## manganese monosulfide (R-3m, no. 166), P substitutional on S (P(S)), 1/14 substitution
PBEsol results
unit-cell parameter a: 3.558 Å
lattice parameter c: 8.593 Å
⟨d⟩ from the doped site to its 6 NNs: 2.389 Å
relative variation of the volume per atom: -1.538 %